r2SCAN+rVV10 run on Mn2RuC6N6 [P-31m] finished: largest on-site spin moment = 4.432 Bohr magnetons
HSE06 hybrid DFT run on AgAlSTe [Cc, No. 9] finished: mean bond length at the Te site for 4-fold coordination = 2.710 angstrom
WC run on ordered Sn0.375Ge0.25Si0.375 [Pmm2, No. 25], neutral antisite Si on the Sn sublattice (site 2 of 3), supercell size: 32 atoms, reference: pure elements finished: ΔEf = -0.02 eV
HSE06 hybrid DFT run on Cu2CdGeTe4 [I-42m, No. 121], Y atom occupying a Cd lattice site, site fraction 1/4 (remark: doubtful) finished: theoretical largest eigenvalue gap in the neighborhood of the Fermi level = 0.481 eV, total spin magnetic moment of the cell = 0.250 Bohr magnetons, largest on-site spin moment = 0.042 Bohr magnetons
r2SCAN meta-GGA run on PbSn5Se6 [C2/m, No. 12], (010) surface plane, 12.7 Å thick layer finished: electron affinity χ = 3.88 eV
DFT (PBEsol) run on rock-salt yttrium monoselenide [Fm-3m, No. 225], (001) surface plane, 11.4 Å thick layer finished: electronic DOS in a window of about ±0.2 eV centered on the Fermi energy = 0.520 states/eV per atom
BEEF-vdW run on Mo2TaNb3Al2C6 [Pm, No. 6] (remark: doubtful: it includes the strain energy of another functional's geometry) finished: alloy formation enthalpy from the R3m parent compounds MoNb2AlC3 and MoTa2AlC3 = -5.186 meV atom⁻¹
HSE06 hybrid DFT run on Na3LiMn2Br4Cl4 [Pm, No. 6] finished: volume per atom = 26.0 Å³/atom